Simulation summary

Task: estimate the LDA result for Cs2GeCl4Br2 [I4/mmm] (remark: without LO-TO splitting).
Answer: highest zone-center phonon frequency 290 cm-1

Q: What does HSE06+D3 give for Hf3Te2SeH3I3 [Cm]?
A: The density is 7.932 g/cm³, the mean distance to the nearest neighbour is 2.482 Å, the lattice constant a is 6.387 Å, the lattice constant b is 11.06 Å, the lattice constant c is 7.722 Å and the β of the conventional cell is 105.9 °.